{"formula": "β-trisilicon tetranitride", "case": "beryllium on the silicon site (Be_Si)", "xc": "r2SCAN", "Bader charge of the Be atom (defect charge 0) [e]": 1.74, "Bader charge of the Be atom (defect charge -1) [e]": 1.74, "Bader charge of the Be atom (defect charge -2) [e]": 1.74}
{"formula": "H-covered Si(001)-2×1, with one C atom just under the site", "case": "reaction H* + H* → H2(g) (recombinative desorption) at neighbouring atoms of two dimers in one row (Si-H and Si-H), 2.36 nm² cell", "xc": "transition-state theory on rev-vdW-DF2//r²SCAN+rVV10", "remark": "r2SCAN+rVV10 missed its lab check on barriers", "log10 of the rate constant of crossing the barrier in s⁻¹ (400 °C)": -4.2, "log10 of the rate constant of crossing the barrier in s⁻¹ (600 °C)": -0.2, "log10 of the rate constant of crossing the barrier in s⁻¹ (800 °C)": 2.4, "log10 of the rate constant of crossing the barrier in s⁻¹ (1000 °C)": 4.2}
{"formula": "fluorine-passivated Si(100)-2×1 surface with one fluorine atom on each dimer atom", "case": "etch step (*Si)2(*SiF)SiF + HF(g) → (*Si)2SiF2 + *SiHF (HF breaking the Si-Si dimer bond; doped with As; As in place of a subsurface Si, two bonds from the site), 1.18 nm² cell", "xc": "r²SCAN+rVV10", "remark": "a state is metallic, and so sensitive to the k-mesh; for very heavy doping, and the dopant's effect is uncertain by about 0.1 eV", "change in the cell's outward dipole (with the products adsorbed, from the surface before the step) [e Å]": 0.12}
{"formula": "adsorbed MoO2Br2 on Mo(321) with preadsorbed H at 10.8 atoms/nm²", "case": "1.11 nm² cell", "xc": "RPBE//rev-vdW-DF2", "remark": "the same calculation in rev-vdW-DF2 missed its lab check on clean surfaces; it may split as it lands; a ligand has nearly left the adsorbed molecule; an adsorbed state may be short-lived", "change in adsorption energy from the clean surface (positive if weaker) [eV]": 1.76}
{"formula": "hydroxylated monoclinic HfO2(001), with 7.6 bridging OH per nm²", "case": "surface Hf atom (bonded to 6 O, and to N of the adsorbate; 0.9 Å below the adsorbate-free surface's top heavy atom) beside the adsorbed product of the step O-H* + Hf(NMe2)4 → O-Hf(NMe2)3* + HNMe2, coverage 0.95 per nm²", "xc": "r²SCAN ΔSCF on r²SCAN+rVV10 geometries", "remark": "its lab check passed, but had no case like this; its calibration, in a metal, may not carry over; the product may have lower forms; less sure for a transition metal in a compound", "core-level Hf 4f7/2 binding energy (from the vacuum level of the adsorbate-free surface, calibrated to one measured line) [eV]": 21.34}
{"formula": "fluorinated α-Al2O3(0001), with 10.2 F per nm²", "case": "reaction Al* + 3 F* + 3 HCl(g) → Al vacancy + AlCl3(g) + 3 HF(g) at a top Al atom (originally bonded to 3 F and 3 O), in a rebuilt form of the surface, 1.37 nm² cell", "xc": "HSE06-D3(BJ)//r²SCAN+rVV10", "remark": "r2SCAN+rVV10 missed its lab check on which materials etch; the starting site has a lower form; the surface has many rebuilt forms, and lower ones may exist", "overall reaction energy per atom removed [eV]": 5.00}
{"formula": "AlH(EtCp) adsorbed on Al/Ni-terminated NiAl(110)", "xc": "r²SCAN+rVV10//rev-vdW-DF2", "remark": "the same calculation in rev-vdW-DF2 missed its lab check; some starts fell apart, so it may be short-lived", "formation energy (against Al(s), CH4(g) and H2(g)) [eV]": 6.31}
{"formula": "reaction RuF* → Ru* + F* on Ru(0001) precovered with 9.8 NH per nm²", "case": "1.02 nm² cell", "xc": "rev-vdW-DF2", "remark": "this method missed its lab check on clean surfaces' barriers; the barrier may be too high, as the path starts above the reactants' lowest state", "activation barrier from the adsorbed reactant [eV]": 1.53, "energy of the transition state less that on the clean surface, both relative to the gas [eV]": 1.36}
{"formula": "gaseous GaMe2(OAc)", "case": "name: (acetato)dimethylgallium", "xc": "ωB97M-V//ωB97X-D3(BJ)", "remark": "not checked against measurements; the ion is at best metastable", "adiabatic electron affinity (the anion is rearranged) [eV]": -0.20, "anion vertical detachment energy (the anion is rearranged) [eV]": 1.73}
{"formula": "gas-phase reaction Hf(nPr)Cl3 → HfHCl3 + propene", "xc": "r²SCAN-D4//PBE0-D3(BJ)", "remark": "not checked against measurements; the saddle lies below the separated products", "activation enthalpy at 298 K (one step) [kJ/mol]": 111.9}
{"formula": "scandium monosilicide (ScSi)", "sg": "No. 63", "case": "(021)-oriented surface, outer planes as cut: Sc/Sc/Si/Si at depths of 0.0/0.2/1.3/1.8 Å, axes: 4.0 × 9.9 × 3.7 Å", "xc": "optB88-vdW//rev-vdW-DF2", "remark": "not checked against measurements", "work function [eV]": 3.43}
{"formula": "Cu", "sg": "Fm-3m", "case": "P on Cu's site at the extrinsic stacking fault on (111)", "xc": "r2SCAN", "Bader charge of P (on the site nearest the fault plane) [e]": -0.57, "distance from P to its nearest atom (on the site nearest the fault plane) [Å]": 2.527, "Bader charge of P (far from the fault) [e]": -0.57, "distance from P to its nearest atom (far from the fault) [Å]": 2.53, "relaxation volume (far from the fault) [Å³]": 1.3}
{"formula": "the reaction CH3CHC(O)CHCHC* → CH2CHC(O)CHCHC* + H* on Rh(211)", "xc": "r²SCAN+rVV10//rev-vdW-DF2", "remark": "the same calculation in rev-vdW-DF2 missed its lab check; the slab's lower magnetic state isn't used", "activation barrier from the adsorbed reactant [eV]": 0.25}
{"formula": "N on O's site in amorphous In-Zn oxide (In:Zn = 1:5)", "case": "at an O site originally bonded to Zn at 1.98 Å, Zn at 2.01 Å, In at 2.16 Å, In at 2.23 Å", "xc": "HSE06", "remark": "a learned potential made the glass; not checked against measurements, and a related check on crystals missed; one site in one model", "transition level above valence band (+1/-1) [eV]": 1.27}
{"formula": "amorphous HfO2 film on amorphous SiO2", "case": "O atom (bonded to 3 Hf at 2.00 to 2.65 Å; 3.8 Å from the defect's centre; 4.2 Å into the amorphous HfO2 from the interface) at a regular Hf atom (as a self-trapping site) (charge -2; 2.0 Å into the amorphous HfO2 from the interface) in a stack", "xc": "r²SCAN ΔSCF on HSE06 geometries", "remark": "atoms' shifts narrowly missed their lab check; one small model of the interface; includes a wider rearrangement of the stack", "core-level O 1s binding-energy shift (relative to the mean line inside the amorphous HfO2 without the defect) [eV]": -1.19}
{"formula": "inward diffusion of O at the Al-terminated γ-TiAl(110) surface", "case": "indices of the four-atom cell, 1.5 O atoms/nm², from its most stable site on the surface to that up to 2.15 Å deep", "xc": "RPBE on rescaled rev-vdW-DF2 geometries", "remark": "not checked against measurements", "overall barrier (without zero-point energy) [eV]": 1.70}